Formula & Case & Theory & Interatomic distance d_Al–O from the defect Al, averaged over 2 adjacent O atoms [angstrom] \\
\hline
low quartz (silicon dioxide) & Si-site Al complexed with O-site S (Al_{Si}–S_{O}), defect charge +2, C1 point symmetry & HSE06 at r2SCAN's lattice & 1.680 \\